Computed values

Crystal & Space group & Case & Method & Remark & Result \\
\hline
wurtzite GaN & P63mc, hexagonal & P–vacancy defect pair (P_N–v_N), charge -1, atom: N with 4 Ga at 1.89 to 1.99 Å, 3.4 Å from the defect & r²SCAN & - & ground-state partial charge on nitrogen from Bader analysis -1.62 e; Bader charge difference Δq of N (defective minus pristine crystal) -0.01 e \\
β-Si3N4 & - & Si-site C (C_Si), charge -1, spin 1/2, about C1 symmetry, nucleus: Si with 4 N at 1.72 to 1.79 Å, 3.0 Å from the atom with the most spin & r2SCAN on HSE06 geometries & this charge is never the stable one; the isotropic part lacks core polarization & ²⁹Si isotropic hf coupling (Axx + Ayy + Azz)/3 -70.1 MHz; ²⁹Si anisotropic HFCC A_aniso (A∥ = A_iso + 2A_aniso) -4.05 MHz \\
the reaction Pt(MeCp)(CH3)2* → Pt(CH3)2* + (MeCp)* on PtSi(011) & - & - & non-spin-polarized r2SCAN+rVV10//rev-vdW-DF2 in VASP & the same calculation in rev-vdW-DF2 missed its lab check; these minima needn't be the lowest & forward activation energy from the local minimum immediately preceding the transition state 0.029 eV; Ea,rev from the local minimum directly following the TS 1.160 eV \\
the gas-phase protolysis TaBr5 + HI → TaBr4I + HBr & - & - & transition-state theory with Eckart tunneling on CCSD(T)//ωB97X-D3(BJ) & the same calculation in ωB97M-V missed its lab check on rates; its basis overbinds saddles with such heavy atoms, so the barrier is probably too low & log10 of the bimolecular rate constant in cm³/(molecule·s) at 100 °C (high-pressure limit) -15.9; log10 of the bimolecular rate constant in cm³/(molecule·s) at 200 °C (high-pressure limit) -15.3; log10 of the bimolecular rate constant in cm³/(molecule·s) at 300 °C (high-pressure limit) -15.0; log10 of the bimolecular rate constant in cm³/(molecule·s) at 400 °C (high-pressure limit) -14.7 \\
one Re atom on free-standing monolayer h-BN with a four-atom hole (one B and its three neighbours) & - & - & RPBE on r2SCAN+rVV10 geometries & not checked against measurements; the path didn't fully converge; leaving the opening costs more & cross-layer diffusion barrier starting at the landing site 0.22 eV \\
amorphous In-Ga-Zn-O (In:Ga:Zn = 3:1:2) & - & Ga atom (bonded to 4 O at 1.81 to 1.93 Å), sample 3, generated by quenching, no defect introduced & r²SCAN & such values missed their lab check; a learned potential made the glass; the sign means little, as η is near 1 & ⁷¹Ga C_Q -14.3 MHz; electric field gradient asymmetry parameter 0.94 \\
hydroxylated α-cristobalite SiO2(101) (4.9 OH/nm², single silanols) & - & etch step (*O)3ZrF + HF(g) + H2O(g) → (*O)2ZrF2···*OH + H2O(g) (HF adding across the Zr-O back bond, with H2O as the proton's relay; Zr in place of the reacting Si atom), computational cell spanning 1.63 nm² in the surface plane & HSE06-D3(BJ)//r2SCAN+rVV10 & r2SCAN+rVV10 missed its lab check on barriers; a better way to the gas may need less; a lower path may exist; no saddle was found & max(E_later − E_earlier) over all pairs of states on the reaction pathway, desorption included 0.81 eV \\
CH4 adsorbed on Mo(110) precovered with 5.3 CH3 per nm² & - & 1.12 nm² cell & r2SCAN+rVV10//rev-vdW-DF2 & the same calculation in rev-vdW-DF2 missed its lab check on clean surfaces & Ead (negative = bound) -0.15 eV; ΔE_ads relative to the clean surface (positive = weaker adsorption) 0.00 eV \\
aqueous half-reaction [RuO2(OH)(H2O)2]⁺ + H2O + 2 H⁺ + 2 e⁻ ⇌ [Ru(OH)3(H2O)3]⁺ & - & - & PBE0-D3(BJ)/SMD//B3LYP-D4 with no outer waters & the same calculation in ωB97M-V/SMD missed its lab check; the method's mean absolute error on like measurements is 0.38 V; a closed shell was kept, though an open one is lower & standard reduction potential on the SHE scale 1.25 V \\
the aqueous cleavage of the Hf-O bond of Hf(OH)3-OHf(OH)3 (a cluster model of HfO2) by HF2⁻ & - & 3 further explicit waters, etchant at 1 mol/L, a path on which the metal first binds the new group & ωB97M-V/C-PCM//B3LYP-D4 & this method missed its lab check; the change with temperature is unreliable; the metal has fewer neighbors than in many solids, so may react far more easily than its film; the metal may hold too few waters; ωB97M-V's barriers on metals are below measured ones; forms with a further bridge, which can be much lower, were left out & log10 of the per-bond transition state theory rate in s⁻¹ at 80 °C in 1 M etchant 5.0 \\
reaction 3 Ir(acac)3(g) + 7/2 H2(g) + 5 SiH4(g) → Ir3Si5(s) + 9 CH3CHCH2(g) + 9 CH2CO(g) + 9 H2O(g) & - & acac: acetylacetonate & optB88-vdW//rev-vdW-DF2 & this method missed its lab check, putting depositions too far uphill & reaction energy (electronic) 4.02 eV; ΔG at 200 °C with each gas at 1 bar -9.21 eV; ΔG at 300 °C with each gas at 1 bar -12.04 eV; ΔG at 400 °C with each gas at 1 bar -14.82 eV \\
first intermediate in the aqueous cleavage of the Ge-O bond of GeH3-OH by HF & - & 3 further explicit waters, etchant at 1 mol/L, associative path; at this point: adduct & ωB97M-V/SMD//B3LYP-D4 & - & Wiberg bond index of the Ge–O bond to the leaving group 0.53; IAO charge on the central Ge atom 0.82 e; IAO charge q(O) of the leaving atom -0.90 e; Wiberg bond index (WBI) for the new Ge-F bond 0.26 \\
hydroxyl-covered monoclinic HfO2(001) with 7.6 bridged OH groups per nm² & - & band of the O-H stretch of hydrogen-bonded OH bonded to two Hf (the lower in wavenumber of 2 such; one mode per cell) at the reacting site after the step O-H* + SiMe3(NMe2) → O-SiMe3* + HNMe2, cell covering 1.1 square nanometres & GGA-PBEsol & not checked against measurements; the product may have lower forms & integrated IR absorption intensity per cell, polarised along the surface normal 5.5 km/mol \\
interstitial hydrogen near the interface between amorphous Al2O3 and the underlying amorphous InGa3Zn2O8 & - & 1.3 Å from interface 2 in a-InGa3Zn2O8, bonded to 1 O for q = +1 and to 1 Ga + 1 In for q = -1 & r²SCAN & one site in one model; one charge is only metastable; the same calculation in HSE06 missed its lab check & thermodynamic charge-state transition energy (+1/0) measured from the valence band top of amorphous InGa3Zn2O8 4.47 eV \\
InGaZnO4 in the amorphous phase & - & O atom (bonded to 2 In and 2 Zn; 3.73 Å from the defect) at an O vacancy (charge +2; the missing O was bonded to 1 In, 1 Ga and 2 Zn; nearest metals Ga at 2.0 Å, Zn at 2.1 Å, Zn at 2.2 Å, In at 2.4 Å and Ga at 3.5 Å) & HSE06 on r2SCAN geometries & such values missed their lab check; a learned potential made the glass & C_Q(¹⁷O) -2.30 MHz \\
amorphous In-Ga-Zn-O (In:Ga:Zn = 5:1:3) & - & O atom (bonded to 2 In and 2 Zn; 3.79 Å from the defect) at an O vacancy (charge +2; the missing O was bonded to 1 Ga and 2 Zn; nearest metals Zn at 2.4 Å, Ga at 2.5 Å, Zn at 2.7 Å, Zn at 3.0 Å and Zn at 3.4 Å) & r²SCAN & such values missed their lab check; a learned potential made the glass; includes a lasting rearrangement of the glass; the sign means little, as η is near 1 & C_Q(¹⁷O) -1.04 MHz; electric field gradient asymmetry parameter 0.94 \\
amorphous In-Ga-Zn-O (In:Ga:Zn = 2:1:1) & - & O atom (bonded to 3 In and 1 Ga; 2.61 Å from the defect) at an O vacancy holding one H (charge +1; as H on metal; the missing O was bonded to 2 In, 1 Ga and 1 Zn; nearest metals In at 2.1 Å, Zn at 2.2 Å, In at 2.2 Å, Ga at 2.5 Å and Zn at 3.0 Å) & LAK on r2SCAN geometries & such values missed their lab check; a learned potential made the glass; the sign means little, as η is near 1 & C_Q(¹⁷O) -1.04 MHz \\
gas-phase dissociative ionization e⁻ + GaCp → Ga⁺ + Cp + 2 e⁻ & - & - & B2GP-PLYP-D3(BJ)//ωB97X-D3(BJ) & not checked against measurements & thermodynamic threshold energy at 0 K 9.68 eV \\
ordered In0.125Al0.875N & Cm, monoclinic & In-site Ta (Ta_In), ordered alloy, chemical potentials referenced to the elemental phases & r2SCAN with HSE06 band edges & not checked against measurements & formation energy for EF in the middle of the band gap -2.07 eV; ground-state defect charge for EF − EV = Eg/2 2 e \\
elementary step CH3CHCHC* + * → CH2CHCHC* + H* on Ru(10-11) & - & - & optB88-vdW//rev-vdW-DF2 & not checked against measurements & ΔE of reaction with adsorbates at infinite separation -0.43 eV \\
gas-phase dissociation SiCl2(NMe2)2 → SiCl2(NMe2) + NMe2 & - & - & B2GP-PLYP-D3(BJ)//ωB97X-D3(BJ) & not checked against measurements & energy required to break the bond at T = 0 K 4.17 eV \\
Mg and Hf co-doped wurtzite GaN (8.33% and 8.33% of cation sites, respectively) & - & (0001) epitaxial film, -2% biaxial strain, alloy modeled by one Ga40Mg4Hf4N48 SQS & r²SCAN & not checked against measurements & kt^2 1.8 % \\
diffusion of the interstitial H along the Σ19 (331)[1-10] symmetric tilt grain boundary in diamond-cubic Si & - & charge +1 & GGA-PBEsol & not checked against measurements; no finite-size charge correction & migration barrier along [1-10] 0.55 eV; migration barrier along [11-6] 0.75 eV; lowest activation energy for migration along the boundary minus that in the bulk 0.24 eV \\
amorphous Ti35Al15N50 with one added Al atom & - & relaxed from the largest voids, site-averaged & RPBE on r2SCAN geometries & not checked against measurements; a learned potential made the glass & E_sol (ref. bulk Al) 0.63 eV \\
CH adsorbed on (111)-oriented, Al/Sc-terminated Al3Sc after prior adsorption of 14.6 N atoms per nm² & - & 1.16 nm² of surface per periodic cell & RPBE//rev-vdW-DF2 & the same calculation in rev-vdW-DF2 missed its lab check on clean surfaces; the surface itself rearranges; the layer rearranges into a lower form than its reference; the layer has a lower arrangement that the search missed; may include a further rebuilding of the surface & formation energy relative to CH4(g) and H2(g) 0.94 eV; ΔE_ads relative to the clean surface (positive = weaker adsorption) -0.80 eV \\
tetragonal BaTiO3 & - & interstitial Na (Na_i) & r2SCAN with HSE06 band edges & the perfect host is probably unstable at 0 K; a lower state may be missing & highest stable defect charge state 1 e; lowest charge state that is stable 0.00 e \\
isolated neutral Al–Fe atom pair & - & lowest state found, E(AB) − E(A) − E(B) & scalar-relativistic CCSD(T) & not checked against measurements & potential energy of interaction with the atoms 0.15 Å apart 11428.8 eV; potential energy of interaction with the atoms 0.2 Å apart 6528.7 eV; potential energy of interaction with the atoms 0.25 Å apart 4157.2 eV; potential energy of interaction with the atoms 0.3 Å apart 2762.9 eV; potential energy of interaction with the atoms 0.35 Å apart 1859.7 eV; potential energy of interaction with the atoms 0.4 Å apart 1292.1 eV \\
an adatom of Al on free-standing monolayer 2H-MoSe2 & - & - & HSE & such sites, shapes and spins missed their lab check & total spin moment, charge state +1 0.0 μ_B; nearest-neighbour Al–Se distance in charge state +1 2.74 angstrom; elevation of the aluminum atom above the sheet's outer plane of atoms with charge +1 1.93 angstrom; net atomic charge of Al from Bader analysis, charge state +1 0.90 e; total spin moment, charge state 0 1 μ_B; nearest-neighbour Al–Se distance in charge state 0 2.68 angstrom \\
Pd & Fm-3m, cubic & (111) extrinsic stacking fault & PBEsol on r2SCAN geometries & not checked against measurements & planar fault energy 163 mJ/m² \\
BaCuAs & P63/mmc & r2SCAN structure & PBEsol + Boltzmann transport with a constant mean free path & the same calculation in r2SCAN missed its lab check; without dispersion, so weakly bound layers or chains may lie too far apart; it has a gap, or nearly one, in some functional, so may be no metal; the mean Hall coefficient's sign depends on the scattering that is assumed; so anisotropic that a polycrystal's value can lie far from the mean & ordinary RH at 295 K (H ∥ a, low-field limit, negative if electron-like) -52.1 ×10⁻¹⁰ m³/C; low-field ordinary RH (295 K, H ∥ c) 32.6 ×10⁻¹⁰ m³/C; direction-averaged ordinary low-field Hall coefficient RH at 295 K (negative for electrons) -23.9 ×10⁻¹⁰ m³/C \\
amorphous Al2O3 with a surface OH density of 7.2 nm⁻² & - & Cl atom (bonded to Si; Cl-Si 2.06 Å; one of 2 alike) of intact adsorbed SiCl4, adsorbed at an areal density of 0.90/nm² & r2SCAN ΔSCF on r2SCAN+rVV10 geometries & not checked against measurements; one small patch, and a learned potential made the glass; the surface is metastable, as it has a lower form; a bond of the surface opens & Cl 2p3/2 CLS vs. Si-bonded Cl in gas-phase SiCl4 -2.10 eV; Cl 2p3/2 CLS in the initial-state approximation, relative to Cl bonded to Si in isolated SiCl4 molecules -1.22 eV; electronic relaxation part of the chlorine 2p3/2 XPS shift, referenced to Cl attached to Si in SiCl4 vapour -0.88 eV \\
removal of NH3 from gaseous SiCl3(NH3) to leave SiCl3 & - & - & PBE0-D3(BJ)//ωB97X-D3(BJ) & not checked against measurements & energy required to break the bond at T = 0 K 0.36 eV \\